Calculated properties

We ran r2SCAN meta-GGA on Y₆RuIr₅ (space group Immm, #71) and found that its N(EF) with SOC is 0.30 per eV per atom and its E_coh (SOC) is 5.98 eV per atom. When InSn2Te4 (space group I-42d) is calculated with r²SCAN+rVV10 (remark: metallic, and in good metals electrons carry most of the heat), the bulk-to-shear modulus ratio is 1.67, the vl is 2.93 km s⁻¹, the transverse speed of sound is 1.69 km s⁻¹, the mean acoustic wave velocity is 1.88 km s⁻¹, the characteristic Debye temperature Θ is 173 K and the minimum lattice thermal conductivity κ_min is 0.34 W m-1 K-1. We ran r2SCAN meta-GGA on ordered Zr₀.₂₅Ti₀.₇₅Ni₃ (space group P4/mmm, #123) and found that its average volume per atom is 11.8 Å³ per atom. When NaBe2In3F8 (space group P-3m1) is calculated with r2SCAN meta-GGA, the nearest-neighbour Be–F distance is 1.55 angstrom, the nearest-neighbour Na–F distance is 2.36 angstrom and the nearest-neighbour In–F distance is 2.39 angstrom. We ran r2SCAN meta-GGA on VMoRu (space group P4/nmm, #129) and found that its bulk modulus B0 is 255 GPa. When Sc₄Cu₃Au₂ (space group C2/m, #12) is calculated with r2SCAN meta-GGA, the ħω_p (intraband, unscreened) is 3.66 eV, the minimum principal-axis bare plasma energy ħω_p,min is 3.27 eV, the lowest volume plasmon energy Ep is 12.03 eV, the negative of the ratio of the real to the imaginary part of the permittivity at 633 nm is 0.35, the solar absorptance of an opaque sample is 43 % and the daylight transmittance of a 10 nm film is 39 %. We ran r²SCAN+rVV10 on Ba₃Sn₂Sb₄ (space group C2/m, #12) and found that its solar absorptance of an opaque sample is 57 %, its daylight transmittance of a 10 nm film is 27 %, its width of the energy range where the principal components of Re ε differ in sign is 0.00 eV and its mean interband ε″ (800–2500 nm) is 12. When the 193Ir Mössbauer spectrum of Zr2Ir2Sn (space group P4/mbm) is calculated with r2SCAN meta-GGA, the δIS (Ir, rel. to Ir metal) is 1.32 mm/s. When AgCu₄(AsO₄)₃ (space group C2/c, #15) is calculated with r2SCAN meta-GGA, the stiffness matrix element C44 is 19.6 GPa, the stiffness matrix element C55 is 39.0 GPa, the stiffness matrix element C66 is 50.9 GPa, the stiffness matrix element C15 is 38.9 GPa, the stiffness matrix element C25 is 20.5 GPa and the stiffness matrix element C35 is 17.9 GPa. We ran r²SCAN+rVV10 on BaPt(CN)₄·4H₂O (space group C2/c, #15) and found that its O 2p orbital occupancy per atom is 5.0, its DOS-weighted average of E − E_VBM over occupied O 2p states is -5.72 eV, its N 2p orbital occupancy per atom is 3.7, its DOS-weighted average of E − E_VBM over occupied N 2p states is -4.14 eV, its H 1s orbital occupancy per atom is 0.4 and its DOS-weighted average of E − E_VBM over occupied H 1s states is -8.63 eV. When C20H14F2 (space group P21/c) is calculated with r²SCAN+rVV10, the theoretical direct gap Eg^dir is 2.56 eV. When Cs₅ClF₄ (space group C2/m, #12) is calculated with r²SCAN+rVV10, the energy above the convex hull is 34 meV atom⁻¹, the crystal binding energy relative to isolated atoms is 3.64 eV per atom and the D_calc is 4.46 g/cm³. We ran r²SCAN+rVV10 on La₆As₃P₂Te (space group C2/m, #12) and found that its N(EF) with SOC is 0.21 per eV per atom. We ran r²SCAN+rVV10 shifted to the HSE06 gap on BaLaCuSe₃ (space group Pnma, #62) and found that its zero-frequency electronic refractive index is 2.66, its ε∞ is 7.09, its optical constant n at 589 nm is 2.97, its static electronic birefringence is 0.024, its optical birefringence at 589 nm is 0.102 and its direct absorption edge (α = 1 μm⁻¹) is 1.94 eV. We ran r2SCAN meta-GGA on SrMgPdSn2 (space group I-4m2) and found that its average volume per atom is 25.0 Å³ per atom. We ran r2SCAN meta-GGA on PdCu4Zn15 (space group P4/mmm) and found that its width of the energy range where the principal components of Re ε differ in sign is 0.00 eV and its mean interband ε″ (800–2500 nm) is 24.